Calculated properties

gaseous TiCp(NH2)3⁻, doublet, anion of: triamido(cyclopentadienyl)titanium by ωB97X-D3(BJ) -> charge on the Ti atom from Hirshfeld population analysis (HPA) 0.31 e, Cp ligand charge (Hirshfeld) -0.36 e, lowest Hirshfeld charge on a single amido ligand -0.33 e, maximum amido ligand charge (Hirshfeld) -0.30 e, Hirshfeld spin density on Ti 0.87, sum of Hirshfeld atomic spin populations over the Cp ligand 0.05
phosphorus substituted for aluminum at the coincidence-site-lattice (CSL) interface of Al₃Sc(111) and Ru(0001), solute coverage 1 atom per 0.87 nm², 3:13 coincidence cell, 16.1° rotation, Ru strained 2.7% and 2.7% by RPBE (remark: the same calculation in r2SCAN missed its lab check; an idealized interface, with no sites tried inside the Ru; the conductor would break within itself first) -> Rice-Wang embrittlement energy per solute atom, signed negative for embrittlers and positive for cohesion enhancers, solute ending up on the Ru fracture surface -0.65 eV
gas-phase dissociative ionization e⁻ + SiCpH2 → SiCpH⁺ + H + 2 e⁻ by ωB97M-V//ωB97X-D3(BJ) (remark: not checked against measurements) -> thermochemical threshold at 0 K 9.46 eV
fully strained (unrelaxed in-plane) epitaxial Pt layer on Ag(100), 3 atomic layers thick by r2SCAN+rVV10 -> Φ 5.74 eV, nearest-neighbour distance between first-layer atoms and substrate Ag atoms 2.84 Å, average Bader charge of the first-layer atoms -0.16 e, magnitude of the Hirshfeld spin population N↑ − N↓ per atom in the top layer 0.35 μB, d-band center (εd) of the topmost layer relative to EF -2.17 eV
otherwise H-covered Si(001)-2×1 at ε∥ = −1.5%, reaction Cl* + H* → HCl(g) (recombinative desorption; both atoms leave one Si atom) with both atoms from the first of two neighbouring top atoms that aren't dimerised (SiH-Cl and SiH-H), 2.29 nm² supercell by ωB97M-V//r2SCAN+rVV10 (remark: not checked against measurements) -> reaction energy to the separated products 2.52 eV, reaction energy, final state = products on the surface before desorption 2.30 eV, E_des of the gaseous product 0.22 eV
gaseous B(SH)2, name: bis(sulfanyl)boron by CCSD(T)//ωB97X-D3(BJ) (remark: not checked against measurements) -> first vertical ionization energy 8.03 eV, first adiabatic ionization energy 6.95 eV, vertical electron affinity (VEA) 0.55 eV, EA_ad 1.18 eV, vertical electron detachment energy of the anion 1.61 eV
shorted ferroelectric capacitor with P4mm KNbO₃(001) meeting the terminal Ru plane of RuAl(001) at both interfaces, single-domain KO-terminated slab, 17 cation layers thick, CsCl-type RuAl constrained to the slab's in-plane lattice, abrupt contacts by TASK on r2SCAN+rVV10 geometries (remark: the same calculation in HSE06 missed its lab check; the electrode is strained by up to 5.8%; sensitive to the k-mesh; carriers spilled into the film in r2SCAN+rVV10, so barriers and fields reflect a pinned band edge, not the interface) -> conduction-band offset from the electrode Fermi level (P away from the interface) 0.18 eV, n-type SBH (polarization into the interface) -0.34 eV, Φp (P pointing away from the interface) 2.26 eV, EF − EV at the interface that the polarisation points towards 2.78 eV
hydroxylated monoclinic HfO2(-111), with 2.3 terminal OH and 2.3 bridging OH per nm², surface O atom (bonded to 2 Hf, and to Al of the adsorbate; 0.7 Å below the adsorbate-free surface's top heavy atom) beside the adsorbed product of the step O-H* + AlEt3 → O-AlEt2* + C2H6, coverage 0.76 per nm² by r2SCAN ΔSCF on r2SCAN+rVV10 geometries (remark: its lab check passed, but had no case like this; the product may have lower forms) -> O 1s core ionization energy (relative to the vacuum level of the surface with no adsorbate, calibrated using one experimental peak) 535.15 eV, binding energy offset of the oxygen 1s photoemission peak from the substrate's own peak -0.05 eV, O 1s core-level shift excluding final-state screening, relative to the same line of the substrate -0.47 eV, final-state contribution to the O 1s core-level shift relative to the substrate peak 0.42 eV
Rh (Fm-3m), Cl trapped at a vacancy, Cl next to 12 Rh by r2SCAN -> Bader charge on Cl -0.40 e, Cl Bader volume 13.9 Å3
bare (110) face of tungsten, bis(ethylbenzene)molybdenum adsorbed on a full inhibitor layer of butanal (bound by butanal → C4H7O* + ½ H2; 4.0 per nm²), surface cell area 1.48 nm² by rev-vdW-DF2//r2SCAN+rVV10 (remark: not checked against measurements) -> ΔE_ads for the molecularly adsorbed state (negative = stable) -0.67 eV
Al(C2H5)3 adsorbed on Al-terminated θ-CuAl2(001) precovered with 4.1 C2H5 per nm², 1.46 nm² cell by rev-vdW-DF2 (remark: the surface itself rearranges) -> longest aluminum-carbon bond length in the adsorbate 1.99 Å, maximum C-C bond length within the adsorbate 1.54 Å
bare (0001) face of cobalt, reaction Ru(EtCp)2 → Ru(EtCp)* + EtCp* (Ru(EtCp)2 = bis(ethylcyclopentadienyl)ruthenium) at a full inhibitor layer of acetic acid (bound by AcOH → C2H3O2* + ½ H2; 6.8 per nm²), less one molecule per cell,, surface cell area 1.47 nm² by rev-vdW-DF2//r2SCAN+rVV10 (remark: not checked against measurements; from a constrained structure, not a true saddle; the inhibitors move aside, over an unknown barrier) -> saddle-point energy relative to the isolated reactants 4.08 eV, surface reaction barrier starting from the adsorbed state 4.93 eV, ΔETS, inhibited minus uninhibited surface, each at its best site 4.46 eV
the gas-phase reaction ReF4 → ReF3 + F by r2SCAN-D4//PBE0-D3(BJ) -> BDE at 298 K 476.9 kJ mol⁻¹
the gas-phase dissociative ionization e⁻ + TeEtF → TeF + C2H5⁺ + 2 e⁻ by PBE0-D3(BJ)//ωB97X-D3(BJ) (remark: not checked against measurements) -> thermochemical threshold at 0 K 10.37 eV
amorphous In-Ga-Zn oxide (In:Ga:Zn = 2:2:1), O atom (bonded to 1 In and 2 Ga at 1.85 to 2.08 Å), defect-free, quenched sample 4 by HSE06 on r2SCAN geometries (remark: such values missed their lab check; a learned potential made the glass) -> ¹⁷O NMR quadrupolar coupling parameter C_Q 2.92 MHz
gaseous CrOBr3⁻, triplet, anion of: tribromooxochromium by r2SCAN-D4//ωB97X-D3(BJ) (remark: the singlet is spin-contaminated, so the true gap is probably about twice this) -> triplet-to-singlet electronic energy change 0.40 eV
a rearranged form of fluorinated wurtzite ZnO(10-10), with F, after replacing 0.7 O per nm² by 2 F each, 1.34 nm² cell by r2SCAN+rVV10 (remark: a rebuilt layer, which a real surface needn't reach) -> number of broken back bonds per cell 5
amorphous InGaZnO₄ with a surface OH density of 6.9 nm⁻², reaction O-H* + AlMe2(OiPr) → O-AlMe(OiPr)* + CH4 (first ligand exchange), cell area 1.16 nm² by r2SCAN+rVV10 (remark: one patch of a glass that a learned potential made) -> Δμz per cell (z outward, surface after the step minus surface before, any gaseous product removed) 0.02 e Å
the aqueous cleavage of the B-N bond of B(OH)2-NHBH2 (a cluster model of boron nitride) by HF with H3O⁺, 3 further explicit waters, etchant at 1 mol/L, its parts already together, associative path by r2SCAN-D4/SMD//B3LYP-D4 (remark: this method missed its lab check) -> maximum Gibbs energy rise from the reactants or any minimum to a later transition state at 25 °C 56.9 kJ mol⁻¹, log10(k_Eyring/s⁻¹) per bond at 25 °C with 1 mol/L pre-associated etchant 2.8
S at the CSL interface of Ir(111) with two graphene layers, one solute atom in 0.83 nm², cells matched 13:16 at the surfaces, in-plane twist 13.9°, graphene strains -0.5% and -0.5% by r2SCAN+rVV10 (remark: the same calculation in r2SCAN missed its lab check; an idealized interface, with no sites tried inside the graphene) -> Rice-Wang embrittlement energy per solute atom, signed negative for embrittlers and positive for cohesion enhancers, solute ending up on the Ir fracture surface -1.55 eV, ΔW_sep (solute on the Ir fracture surface) -0.30 J m⁻²
S substituting for Al at the coincidence interface of RuAl(110) with Ta-terminated WC-type TaN(0001), one impurity atom per 1.51 nm², near-coincidence match of 6:10 surface cells, in-plane rotation 24.7°, misfit accommodated by straining TaN 1.6% and -0.5% by r2SCAN (remark: this method missed its lab check; an idealized interface, with no sites tried inside the TaN; the host has moments that may be an artifact; may not be fully relaxed; the conductor would break within itself first) -> Rice-Wang change in work of separation per solute atom, solute on the RuAl fracture surface (negative if embrittling) -0.34 eV, change in ideal work of separation per unit area on solute segregation, solute remaining on the RuAl surface -0.04 J m⁻²
interstitial H in amorphous In-Ga-Zn oxide (In:Ga:Zn = 1:1:2), charge -1, with H bonded to Zn at 1.64 Å, Zn at 1.85 Å, and 2.53 Å from the nearest O by r2SCAN (remark: a learned potential made the glass; this method's wavenumbers just missed their lab check) -> highest harmonic vibrational frequency of H 1493 cm⁻¹, Bader charge of H -0.43 e
Pd + W system (two neutral atoms in free space), unrestricted formalism, lowest electronic state obtained by scalar-relativistic r2SCAN -> 2M_S at R = 1.5 Å 2, 2M_S at R = 1.6 Å 4, 2M_S at R = 1.8 Å 4, 2M_S at R = 2 Å 4, 2M_S at R = 2.2 Å 4
amorphous indium gallium zinc oxide with an atomic ratio of In:Ga:Zn = 4:1:1, In atom (bonded to 6 O; to 5 O without the defect; 3.49 Å from the defect) at interstitial H (charge -1; as a hydroxyl; nearest metals Zn at 2.3 Å, In at 2.5 Å, In at 2.6 Å, In at 2.6 Å and In at 2.8 Å) by HSE06 on r2SCAN geometries (remark: such values missed their lab check, which had only other elements; a learned potential made the glass; it may ionize in a larger cell; metals trap two of the electrons, and in HSE06 such forms are almost never as stable as charge +1) -> indium-115 quadrupolar coupling C_Q 286 MHz